Simulation summary

Compound  Space group  Case  Method  Mean nearest-neighbour distance [Å]  Geometric slab thickness excluding atomic radii [Å]  Shortest interatomic distance d_min [Å]
(110) orthorhombic Co1 Ni1 W2 surface  Pmmm  film thickness 4.3 Å  PBEsol  2.473  2.685  2.456